Computed values

compound	symmetry	method	enthalpy of formation [eV atom⁻¹]
TaCoPd	#63	DFT-r2SCAN	-0.29
Cs2RbHg2F7	#139	DFT-r2SCAN	-2.31